Calculated properties

| Compound | Symmetry | Functional | Result |
|---|---|---|---|
| SrIrO4 | Pbcm | r2SCAN | C11 184 GPa; C12 67.7 GPa; C13 82.1 GPa; C22 297 GPa; C23 61.7 GPa; C33 320 GPa |
| Ca3Rh4In4 | I-43m | r2SCAN | formation energy per atom -0.53 eV per atom |
| Sr3Sn2N2 | I4/mmm | r2SCAN | Sn 5s orbital occupancy per atom 1.6; Sn 5s-band center vs. E_F (occupied states) -6.93 eV; Sn 5p orbital occupancy per atom 2.8; Sn 5p-band center vs. E_F (occupied states) -2.29 eV; N 2p orbital occupancy per atom 4.5; N 2p-band center vs. E_F (occupied states) -2.27 eV |
| KC3O4N5 | P21/c | r2SCAN shifted to the HSE06 gap | calculated absorption onset energy minus bandgap 0.09 eV; lowest photon energy with direct absorption coefficient α_dir ≥ 10 μm⁻¹ 2.87 eV; direct contribution to the absorption coefficient at 589 nm 0.00 per μm; limiting efficiency of a 0.5-micrometre-thick solar cell based on the direct absorption spectrum 7.8 % |
| Mn4Ni2GeSi | P-4m2 | r2SCAN | absorption cross section per particle volume (C_abs/V) for a small sphere immersed in water, 400 to 700 nm 12 μm²/μm³; absorption cross section per particle volume (C_abs/V) for a small sphere immersed in water, 700 to 1350 nm 4.0 μm²/μm³ |
| Tl2TiBr2Cl4 | C2/m | r2SCAN+rVV10 | formation energy per atom -1.52 eV per atom |
| LaHfN2 | R-3m | r2SCAN | opaque-surface solar absorptance α_sol 47 %; VLT (10 nm film) 78 %; hyperbolic bandwidth 0.00 eV; mean imaginary part of the interband dielectric function from 800 to 2500 nm 11 |
| CrAu6Zn | P4/mmm | r2SCAN | Cr 3d partial density of states at the Fermi level per eV per Cr atom 0.40; Au 5d partial density of states at the Fermi level per eV per Au atom 0.10; Zn 3d partial density of states at the Fermi level per eV per Zn atom 0.003 |
| MgHgS2 | P3m1 | r2SCAN | electron DOS mass m_de 0.16 m0; electron effective density of states (Nc) at 300 K 1.6e+18 per cm³; energy separation between the two lowest conduction bands 2.54 eV; effective mass of holes 1.0 m0; valence band DOS mass 2.1 m0; VB effective density of states at 300 K 7.4e+19 per cm³ |
| ZrAsSe | Immm | r2SCAN | (ρλ)_max (worst transport axis) 335 ×10⁻¹⁶ Ω m² |
| TmPtGe2 | Immm | r2SCAN | mean imaginary part of the interband dielectric function from 800 to 2500 nm 21 |
| Gd3RhAl3Ge2 | P-62m | r2SCAN | average atomic basin volume of gadolinium from Bader analysis 17.9 Å³; average atomic basin volume of rhodium from Bader analysis 31.5 Å³; average atomic basin volume of aluminum from Bader analysis 12.6 Å³; average atomic basin volume of germanium from Bader analysis 29.0 Å³ |
| KThReN4 | P21/m | HSE06 | calculated band gap 3.46 eV |
| Sr2AuZn3Sn4 | P-4m2 | r2SCAN | shortest Zn–Sn distance 2.61 angstrom; shortest Au–Sn distance 2.77 angstrom; shortest Sr–Sn distance 3.52 angstrom |
| Li2CuHgF6 | P21/c | HSE06 | calculated band gap 4.09 eV |
| ScZn2 | P-62m | r2SCAN | real part of the dielectric constant at a wavelength of 633 nm -3.0; imaginary part of the relative permittivity at 633 nm 24 |
| FrLiMnSe2 | I-4m2 | r2SCAN+rVV10 | energy above the hull (EAH) 0.0 meV per atom; density 5.44 g cm⁻³; SOC-corrected formation energy -1.318 eV per atom |
| Y8Si3PTe3 | R-3m | r2SCAN+rVV10 | imaginary part of the interband dielectric function at 0.5 eV 18; imaginary part of the interband dielectric function at 0.75 eV 10; imaginary part of the interband dielectric function at 1 eV 7.7; imaginary part of the interband dielectric function at 1.25 eV 10; imaginary part of the interband dielectric function at 1.5 eV 12; imaginary part of the interband dielectric function at 2 eV 12 |
| HfNi6Sn | P4/mmm | r2SCAN | C11 286 GPa; C12 143 GPa; C13 150 GPa; C33 276 GPa; C44 120 GPa; C66 113 GPa |
| Au5Zn2In | Cmmm | r2SCAN | plasma frequency ω_p 6.64 eV; rms Fermi velocity ⟨v_F²⟩^(1/2) 11.0 ×10⁵ m/s; resistivity–mean free path product (ρλ) 13.0 ×10⁻¹⁶ Ω m²; lowest plasma frequency ω_p 6.42 eV; max. plasma freq. 6.78 eV; product of resistivity and electron mean free path along the most favourable axis 12.1 ×10⁻¹⁶ Ω m² |
| Y2Re3Si5 | P4/mnc | r2SCAN | average atomic basin volume of yttrium from Bader analysis 14.5 Å³; average atomic basin volume of rhenium from Bader analysis 19.8 Å³; average atomic basin volume of silicon from Bader analysis 15.4 Å³ |
| B20-type manganese monogermanide | - | r2SCAN | density of electronic states at ε_F 0.41 per eV per atom |
| Ba2Cu(BO3)2 | C2/m | r2SCAN+U | O 2p orbital occupancy per atom 5.1; normalized first moment of the occupied O 2p projected density of states about the VBM -2.72 eV |
| SrMn2V2O8 | I41cd | HSE06 | calculated band gap 3.42 eV |